{"formula": "isolated Al⁰–Rb⁰ atom pair", "case": "spin-polarized (unrestricted), lowest state found", "xc": "scalar-relativistic Hartree-Fock", "remark": "unlike r2SCAN's", "net number of unpaired electrons at 0.4 Å": 4, "net number of unpaired electrons at 0.5 Å": 4, "net number of unpaired electrons at 0.7 Å": 2, "net number of unpaired electrons at 0.8 Å": 2}
{"formula": "bixbyite-In2O3(001)/a-Al2O3 heterostructure", "case": "O atom (bonded to 3 Al at 1.78 to 2.06 Å; 2.2 Å from the defect's centre; 5.4 Å into the amorphous Al2O3 from the interface) at interstitial H (charge +1; 4.2 Å into the amorphous Al2O3 from the interface) in a stack", "xc": "r²SCAN ΔSCF on HSE06 geometries", "remark": "atoms' shifts narrowly missed their lab check; one small model of the interface; includes a wider rearrangement of the stack; includes this model's interface dipole", "core-level O 1s binding-energy shift (relative to the mean line inside the bixbyite In2O3 without the defect) [eV]": 1.52}
{"formula": "a-In–Ga–Zn–O with cation ratio In:Ga:Zn = 10:1:1", "case": "H atom (neighbours In at 1.80 Å (which has 4 O); nearest O at 2.53 and 2.65 Å) at interstitial H (charge -1; as H on metal; nearest metals In at 1.8 Å, In at 2.7 Å, In at 2.7 Å, In at 3.1 Å and In at 3.1 Å)", "xc": "HSE06 on r²SCAN geometries", "remark": "such values missed their lab check, which had only other elements; a learned potential made the glass; usually not the lowest form at this charge", "²H NMR quadrupolar coupling parameter C_Q [MHz]": 0.049, "EFG asymmetry parameter η": 0.05}
{"formula": "diamond cubic Si", "sg": "Fd-3m", "case": "O on Si's site, charge -1, 1 unpaired electron, O relaxed off the site, like an interstitial beside a vacancy, no free-carrier scattering, 1e20 defects/cm³", "xc": "r²SCAN + T-matrix and Boltzmann transport", "remark": "this method missed its lab check on dopants that give free carriers; leaves out scattering by the defect's spin or reorientation", "mean phonon-defect scattering rate τ⁻¹ at a frequency of 1 THz [ns⁻¹]": 0.38, "mean phonon-defect scattering rate τ⁻¹ at a frequency of 1.5 THz [ns⁻¹]": 2.5, "mean phonon-defect scattering rate τ⁻¹ at a frequency of 2 THz [ns⁻¹]": 12, "mean phonon-defect scattering rate τ⁻¹ at a frequency of 3 THz [ns⁻¹]": 240, "mean phonon-defect scattering rate τ⁻¹ at a frequency of 4 THz [ns⁻¹]": 160, "mean phonon-defect scattering rate τ⁻¹ at a frequency of 6 THz [ns⁻¹]": 150}
{"formula": "Ti at the Σ11 (113)[1-10] symmetric tilt grain boundary in fcc Al", "case": "1.08 solute atoms per nm²", "xc": "r2SCAN", "remark": "this method missed its lab check", "segregation energy at the most stable site, relative to the most stable site in bulk Al (negative = bound) [eV]": -0.08}
{"formula": "amorphous SiO2 with 4.1 Si-CH3 per nm²", "case": "band of the rock of CH3 bonded to Si (mixed with the motion of the slab's own bonds; the higher in wavenumber of 2 such; 11 modes per cell), slab model with a cell area of 1.5 nm²", "xc": "r²SCAN+rVV10", "remark": "one small patch, and a learned potential made the glass; less sure, as it couples to atoms that were held", "contribution of the assigned motion to the band [%]": 68}
{"formula": "gas-phase dissociative ionization e⁻ + GeMe3(SiCl3) → GeMe2(SiCl3)⁺ + CH3 + 2 e⁻", "xc": "PBE0-D3(BJ)//ωB97X-D3(BJ)", "remark": "not checked against measurements", "thermochemical onset at 0 K [eV]": 10.12}
{"formula": "the (10-14)[1-210] symmetric tilt grain boundary in hcp Os", "xc": "PBEsol+SOC + Landauer transport", "remark": "the same calculation in r2SCAN missed its lab check", "RA [fΩ m²]": 0.828, "average electron reflection coefficient [%]": 54.1, "area-normalized Landauer conductance [×10¹⁵ S/m²]": 0.6533}